| formula | case | theory | remark | scatter (1σ) of the core-level Ga 2p binding-energy shift (over 7 sites where that is Ga) [eV] |
|---|---|---|---|---|
| low-density a-InGaZnO₄ model with ρ = 5.53 g·cm⁻³ | nearest metal to an H on metal at interstitial H (charge -1) | r²SCAN ΔSCF | not checked against measurements; a learned potential made the glass; most sites include a lasting rearrangement of the glass; most sites probably have a lower form | 0.19 |